DFT results

DFT (r2SCAN) run on Sc4GaN3 in P63/mmc finished: calculated density = 4.47 g/cm^3, decomposition energy (negative if stable) = 23 meV atom⁻¹, atomization energy per atom = 5.95 eV per atom, DOS(E_F) = 0.23 per eV per atom
DFT (r2SCAN) run on Ag₂₄In₇Si in Pm3̄m finished: calculated density = 9.78 g/cm^3, decomposition energy (negative if stable) = 45 meV atom⁻¹, atomization energy per atom = 2.83 eV per atom, DOS(E_F) = 0.32 per eV per atom
DFT (r2SCAN) run on CmB₆ in Pm3̄m finished: calculated density = 7.47 g/cm^3, decomposition energy (negative if stable) = -37 meV atom⁻¹, atomization energy per atom = 6.32 eV per atom, DOS(E_F) = 0.16 per eV per atom
DFT (r2SCAN) run on SrLaPt₆P₂ in P2/m finished: calculated density = 13.17 g/cm^3, decomposition energy (negative if stable) = -12 meV atom⁻¹, atomization energy per atom = 5.71 eV per atom, DOS(E_F) = 0.32 per eV per atom
DFT (r2SCAN) run on LiAgZn4Al2O8 in Pc finished: calculated density = 4.99 g/cm^3, decomposition energy (negative if stable) = 62 meV atom⁻¹, atomization energy per atom = 4.56 eV per atom
DFT (r2SCAN) run on ordered Ni₃Cd₀.₅Zn₀.₅B₂ in P6₄22 finished: calculated density = 8.06 g/cm^3, decomposition energy (negative if stable) = 42 meV atom⁻¹, atomization energy per atom = 4.82 eV per atom, DOS(E_F) = 0.22 per eV per atom
DFT (r2SCAN) run on BeZnP4 in P43 finished: calculated density = 3.05 g/cm^3, decomposition energy (negative if stable) = 29 meV atom⁻¹, atomization energy per atom = 3.47 eV per atom
DFT (r2SCAN) run on M'-type gadolinium tantalate finished: calculated density = 8.81 g/cm^3, decomposition energy (negative if stable) = -63 meV atom⁻¹, atomization energy per atom = 7.40 eV per atom